divanadium nitride [P-31m], C_i defect, lowest-energy site, C referenced to CH4 with H2 as by-product / r2SCAN+rVV10 on rescaled r2SCAN geometries (remark: not checked against measurements; the lowest interstitial has a host atom off its site, which may take a high barrier to reach; in the undisturbed crystal it would dissolve less, bind to vacancies more strongly and perhaps move faster) / solution energy without ZPE correction: 1.10 eV / impurity solution energy after r2SCAN zero-point correction: 0.56 eV
single interstitial Ir atom in a-GeSe, q = +2, EF = Eg/2 above the VBM, average of the lowest-energy sites of all cells / DD-PBE0 on r2SCAN geometries (remark: not checked against measurements; a learned potential made the glass; charge or spin leaves the guest in some cells) / solution energy (atomic Ir reference): -7.08 eV
zirconium disilicide [Cmcm], C at a vacancy trap on the Si sublattice, the lowest of the inequivalent Si sites, C next to 2 Si, including the vacancy's formation, C taken from diamond, removed Si referred to the pure element / PBEsol on rescaled r2SCAN geometries (remark: not checked against measurements) / solution energy without ZPE correction: 2.31 eV
a-GeSe2, one Cl2 molecule, most stable location in one simulation box, center-to-nearest-atom distance in undisturbed glass: 3.25 Å, shortest contact: Cl···Se 2.69 Å / r2SCAN on r2SCAN+rVV10 geometries (remark: not checked against measurements; a learned potential made the glass; for the intact gas, which may also react with the glass; the gas is partly an ion, which semilocal DFT favours) / incorporation energy relative to the isolated gas species (negative if bound): -0.30 eV